Within transition-state theory on r²SCAN+rVV10, a Zn adatom on Ta(110) (remark: this method missed its lab check on barriers) is found to have a k_hop per path along the easiest direction (T = 25 °C) of 8.9e+08 s⁻¹, a k_hop per path along the easiest direction (T = 100 °C) of 3.6e+09 s⁻¹, a k_hop per path along the easiest direction (T = 250 °C) of 1.7e+10 s⁻¹ and a k_hop per path along the easiest direction (T = 400 °C) of 4.1e+10 s⁻¹. hydrogen interstitial (H_i) in a-In-Ga-Zn-O with In:Ga:Zn = 3:1:1 (realization no. 3 of the 168-atom cell) was studied in HISS + transition-state theory with r²SCAN prefactors (remark: a learned potential made the glass; the activation energy is too high, to judge by measurements; corrected for the glass's own relaxation), where its lg(D / cm² s⁻¹) at 100 °C for q = +1 equals -19.8, its lg(D / cm² s⁻¹) at 200 °C for q = +1 equals -15.7, its lg(D / cm² s⁻¹) at 300 °C for q = +1 equals -13.0 and its lg(D / cm² s⁻¹) at 400 °C for q = +1 equals -11.2. Within r²SCAN+rVV10, the reaction MoOCl4 → MoOCl3* + Cl* at a full inhibitor layer of butanethiol (bound by BuSH → C4H9* + S* + ½ H2; 2.7 per nm²), less one molecule per cell, on bare W(110) slab (1.48 nm² supercell) is found to have a r‡(Mo–Cl) for the reacting atoms of 3.04 Å, a r‡(Mo–W) for the reacting atoms of 3.04 Å and a r‡(Cl–W) for the reacting atoms of 2.53 Å. Within ωB97X-D3(BJ), gaseous AsH(NHMe)2 (name: bis(methylamino)arsine) is found to have an arsenic–hydrogen distance (centre to ligand) of 1.523 Å, an arsenic–nitrogen distance (centre to ligand) of 1.843 Å, a narrowest H–As–N angle of 93 °, a largest ∠H–As–N of 94 ° and a bond angle ∠(N–As–N) of 106 °. the Mo(100) slab with a single F-for-Mo substitution at 1.4 Å depth (optimized geometry has F off its nominal site) was studied in RPBE on rescaled rev-vdW-DF2 geometries (remark: the same calculation in rev-vdW-DF2 missed its lab check on pure metals; metastable, as a structure with a displaced host atom lies over 1 eV lower), where its F_Mo defect formation energy with chemical potentials fixed by gas-phase HF minus ½ H2 for F and the elemental solid for Mo equals 3.83 eV and its E_segr from a like site at 4.6 Å depth to this site (negative if exothermic) equals -0.59 eV. Within DFT (PBEsol), Rh_2/α-cristobalite SiO2(101), Cl coverage 4.9 per nm² (minimum-energy configuration found, non-reacted with the surface) (remark: the same calculation in r2SCAN+rVV10 missed its lab check; rests on an intact structure that is metastable against reacting with the surface; the flat form may be barely stable, or a saddle) is found to have an energy gain per atom on clustering of isolated adatoms (positive if clustering is favourable) of 0.39 eV, an energy to remove one atom from the cluster as an isolated adatom of 0.77 eV, a ΔE per atom relative to bulk metal of 4.03 eV and an average energy per atom needed to remove all atoms of the cluster from the surface to vacuum as free atoms of 2.65 eV. Within LAK on r²SCAN geometries, a Ga atom (bonded to 4 O; 3.25 Å from the defect) at an O vacancy holding one H (charge -1; as H on metal; the missing O was bonded to 1 In, 1 Ga and 1 Zn; nearest metals Ga at 2.1 Å, Zn at 2.3 Å, Zn at 3.1 Å, In at 3.4 Å and Zn at 3.5 Å) in amorphous In-Ga-Zn oxide (In:Ga:Zn = 1:3:6) (remark: such values missed their lab check; a learned potential made the glass; it may ionize in a larger cell; metals trap two of the electrons, and in HSE06 such forms are almost never as stable as charge +1) is found to have a ⁷¹Ga QCC (C_Q) of -11.4 MHz. O on an interstitial site of the asymmetric 53° grain boundary (12,-10,-2,3)/(-4,-6,10,13) of hcp Ru (161 sites prescreened with a machine-learned potential, this one at rank 3 from the most stable, 0.77 solute atoms per square nanometre) was studied in RPBE (remark: not checked against measurements), where its impurity segregation energy from the most stable site in the ruthenium bulk (negative if the impurity is bound) equals -2.24 eV.